Calculated properties

1. Se vacancy with added 2 H near the interface of amorphous HfO2 on monolayer WSe2, 1.6 Å into the monolayer WSe2 from interface 1: r²SCAN+rVV10 (remark: one site in one model; this method missed its lab check) W–H interatomic distance, q = 0 1.691 Å, harmonic-approximation W-H stretch wavenumber ν̃ at q = 0 1980 cm-1, W-H stretching-mode wavenumber including anharmonicity, charge state 0 1912 cm-1, W-D stretch frequency in the harmonic approximation, charge state 0 1405 cm-1, anharmonic W-deuterium stretching vibrational frequency in the 0 charge state 1370 cm-1